DFT results

monoclinic Co2Pt4Ni3 (space group C2/m, monoclinic) was studied in HISS, where its calculated band gap equals 0.00 eV.
The (101) surface of NbCu2 (space group I4/mmm) (10.5 Å film) was studied in BEEF-vdW, where its work function equals 4.60 eV.